DFT results

RuCl2(CO)* fragmentation step giving RuCl2* + CO* on an Ru(0001) slab by r²SCAN+rVV10//rev-vdW-DF2 (remark: the same calculation in rev-vdW-DF2 missed its lab check) => E_a from the adsorbed reactant 0.12 eV
the reaction CH3C(CH)CH3* → CH3C(C)CH3* + H* on Mo(110) by optB88-vdW//rev-vdW-DF2 (remark: the same calculation in rev-vdW-DF2 missed its lab check) => E_a from the adsorbed reactant 0.42 eV